Computed values

Calculations on the gas-phase dissociative electron attachment e⁻ + TaCl2Br → TaClBr + Cl⁻ with ωB97M-V//ωB97X-D3(BJ) (remark: not checked against measurements; a ground state's spin is unsure) yield a thermochemical threshold Eth(0 K) of 1.21 eV.

With B2GP-PLYP-D3(BJ)//ωB97X-D3(BJ), we obtain for the gas-phase dissociative electron attachment e⁻ + Sn(SiMe3)Cl3 → SnCl3⁻ + SiMe3 (remark: not checked against measurements) a thermochemical threshold Eth(0 K) of -0.94 eV.

With ωB97M-V//ωB97X-D3(BJ), we obtain for the gas-phase ion-pair formation e⁻ + MoCl2(CO)3 → MoCl(CO)3⁺ + Cl⁻ + e⁻ (remark: not checked against measurements; far from the other functionals; a ground state's spin is unsure) a thermochemical threshold Eth(0 K) of 7.63 eV.

With r²SCAN-D4//ωB97X-D3(BJ), we obtain for the gas-phase dissociative electron attachment e⁻ + Htfac → CF3C(OH)CHCO⁻ (rearranged) + CH3 (parent molecule: trifluoroacetylacetone (enol)) (remark: not checked against measurements) a thermochemical threshold Eth(0 K) of 0.10 eV.

With PBE0-D3(BJ)//ωB97X-D3(BJ), we obtain for the gas-phase dissociative ionization e⁻ + Ru(allyl)2(CO) → Ru(allyl)2 + CO⁺ + 2 e⁻ (remark: not checked against measurements; a ground state's spin is unsure) a thermochemical threshold Eth(0 K) of 16.03 eV.

Calculations on the gas-phase dissociative electron attachment e⁻ + CuF(dmap) → CuF + dmap⁻ (dmap: 1-dimethylamino-2-propoxo) with B2GP-PLYP-D3(BJ)//ωB97X-D3(BJ) (remark: not checked against measurements) yield a thermochemical threshold Eth(0 K) of 1.19 eV.

With CCSD(T)//ωB97X-D3(BJ), we obtain for InClBr⁻ formation by electron attachment to gas-phase InClBr₂ with loss of a neutral bromine atom (remark: not checked against measurements) a thermochemical threshold Eth(0 K) of -0.20 eV.

With ωB97M-V//ωB97X-D3(BJ), we obtain for MoF₂Cl⁻ formation by electron attachment to gas-phase MoF₃Cl with loss of a neutral fluorine atom (remark: not checked against measurements) a thermochemical threshold Eth(0 K) of 2.85 eV.

With B2GP-PLYP-D3(BJ)//ωB97X-D3(BJ), we obtain for the gas-phase dissociative electron attachment e⁻ + HfCp2(OH) → HfCp(OH)⁻ + Cp (remark: not checked against measurements; spin-contaminated) a thermochemical threshold Eth(0 K) of 4.31 eV.

Calculations on the gas-phase dissociative ionization e⁻ + MoH6 → MoH5⁺ (rearranged) + H + 2 e⁻ with B2GP-PLYP-D3(BJ)//ωB97X-D3(BJ) (remark: not checked against measurements) yield a thermochemical threshold Eth(0 K) of 9.97 eV.

With r²SCAN-D4//ωB97X-D3(BJ), we obtain for the gas-phase dissociative ionization e⁻ + BMe2(OtBu) → BMe2 + OtBu⁺ (rearranged) + 2 e⁻ (remark: not checked against measurements) a thermochemical threshold Eth(0 K) of 11.35 eV.

Calculations on the gas-phase ion-pair formation e⁻ + MeCHO → CH3CO⁺ + H⁻ + e⁻ (parent molecule: acetaldehyde) with CCSD(T)//ωB97X-D3(BJ) (remark: not checked against measurements) yield a thermochemical threshold Eth(0 K) of 9.98 eV.

Calculations on the gas-phase dissociative electron attachment e⁻ + ZrCl2(NEtMe) → ZrCl(NEtMe) + Cl⁻ with PBE0-D3(BJ)//ωB97X-D3(BJ) (remark: not checked against measurements; a ground state's spin is unsure) yield a thermochemical threshold Eth(0 K) of 1.82 eV.

With B2GP-PLYP-D3(BJ)//ωB97X-D3(BJ), we obtain for the gas-phase dissociative electron attachment e⁻ + Se(NEtMe)(OH) → Se(NEtMe)⁻ + OH (remark: not checked against measurements) a thermochemical threshold Eth(0 K) of 1.12 eV.

Calculations on the gas-phase dissociative electron attachment e⁻ + Mo(NtBu)Br2 → MoBr2 + NtBu⁻ with PBE0-D3(BJ)//ωB97X-D3(BJ) (remark: not checked against measurements) yield a thermochemical threshold Eth(0 K) of 4.59 eV.

With B2GP-PLYP-D3(BJ)//ωB97X-D3(BJ), we obtain for the gas-phase dissociative electron attachment e⁻ + SiOCl(OH) → SiCl(OH) + O⁻ (remark: not checked against measurements) a thermochemical threshold Eth(0 K) of 4.16 eV.

With CCSD(T)//ωB97X-D3(BJ), we obtain for ion-pair production in the gas phase (e + InHI₂ → InHI⁺ + I⁻ + e) (remark: not checked against measurements) a thermochemical threshold Eth(0 K) of 6.88 eV.

With r²SCAN-D4//ωB97X-D3(BJ), we obtain for the gas-phase dissociative electron attachment e⁻ + Al(O)Me → AlMe + O⁻ (remark: not checked against measurements) a thermochemical threshold Eth(0 K) of 3.94 eV.

With B2GP-PLYP-D3(BJ)//ωB97X-D3(BJ), we obtain for the gas-phase reaction e + MnBr₂ → MnBr + Br⁺ + 2e (remark: not checked against measurements) a thermochemical threshold Eth(0 K) of 15.57 eV.

With r²SCAN-D4//ωB97X-D3(BJ), we obtain for the gas-phase dissociative ionization e⁻ + WF5(NHtBu) → WF4(NHtBu) + F⁺ + 2 e⁻ (remark: not checked against measurements) a thermochemical threshold Eth(0 K) of 22.24 eV.

Calculations on the gas-phase reaction e + Ge(SiH₃) → SiH₃⁺ + Ge + 2e with r²SCAN-D4//ωB97X-D3(BJ) (remark: not checked against measurements; an atom's spin-orbit lowering may be too small) yield a thermochemical threshold Eth(0 K) of 10.64 eV.

Calculations on the gas-phase dissociative ionization e⁻ + Mg(iPr)Cl → Mg(iPr) + Cl⁺ + 2 e⁻ with PBE0-D3(BJ)//ωB97X-D3(BJ) (remark: not checked against measurements) yield a thermochemical threshold Eth(0 K) of 17.65 eV.

With PBE0-D3(BJ)//ωB97X-D3(BJ), we obtain for the gas-phase electron-impact dissociative ionization ZnS + e⁻ → Zn⁺ + S + 2e⁻ (remark: not checked against measurements) a thermochemical threshold Eth(0 K) of 10.70 eV.

With ωB97M-V//ωB97X-D3(BJ), we obtain for the gas-phase reaction e + OsO₂Cl₂ → OsO₂Cl + Cl⁺ + 2e (remark: not checked against measurements) a thermochemical threshold Eth(0 K) of 15.44 eV.

With PBE0-D3(BJ)//ωB97X-D3(BJ), we obtain for the gas-phase dissociative ionization e⁻ + Ti(SiMe3)Cl3 → Ti(SiMe3)Cl2 + Cl⁺ + 2 e⁻ (remark: not checked against measurements) a thermochemical threshold Eth(0 K) of 17.42 eV.

With CCSD(T)//ωB97X-D3(BJ), we obtain for the gas-phase ion-pair formation e⁻ + TiCl2Br2 → TiClBr2⁺ + Cl⁻ + e⁻ (remark: not checked against measurements; some of this molecule's thresholds have a large triples correction) a thermochemical threshold Eth(0 K) of 9.08 eV.

Calculations on the gas-phase dissociative ionization e⁻ + MgMeCl → MgMe⁺ + Cl + 2 e⁻ with CCSD(T)//ωB97X-D3(BJ) (remark: not checked against measurements) yield a thermochemical threshold Eth(0 K) of 11.50 eV.

With PBE0-D3(BJ)//ωB97X-D3(BJ), we obtain for the reaction BF(NH₂)₂(g) + e⁻ → BF(NH₂)⁻(g) + NH₂(g) (remark: not checked against measurements) a thermochemical threshold Eth(0 K) of 5.15 eV.

Calculations on the gas-phase dissociative ionization e⁻ + c-C4F6 → C4F5 (SMILES F[C]1C(F)=C(F)C1(F)F) + F⁺ + 2 e⁻ (parent molecule: hexafluorocyclobutene) with B2GP-PLYP-D3(BJ)//ωB97X-D3(BJ) (remark: this method's mean absolute error is over its lab check's limit) yield a thermochemical threshold Eth(0 K) of 22.28 eV.

With r²SCAN-D4//ωB97X-D3(BJ), we obtain for the gas-phase ion-pair formation e⁻ + SnH3I → SnH2I⁺ + H⁻ + e⁻ (remark: not checked against measurements) a thermochemical threshold Eth(0 K) of 9.92 eV.

Calculations on the gas-phase ion-pair formation e⁻ + Rh(Me-amd)(C2H4)2 → Rh(Me-amd)(C2H4)⁻ + C2H4⁺ + e⁻ (Me-amd: N,N'-dimethylacetamidinato) with B2GP-PLYP-D3(BJ)//ωB97X-D3(BJ) (remark: not checked against measurements) yield a thermochemical threshold Eth(0 K) of 11.35 eV.

Calculations on the gas-phase dissociative ionization e⁻ + AlMe(OH) → Al(OH)⁺ + CH3 + 2 e⁻ with CCSD(T)//ωB97X-D3(BJ) (remark: not checked against measurements) yield a thermochemical threshold Eth(0 K) of 10.33 eV.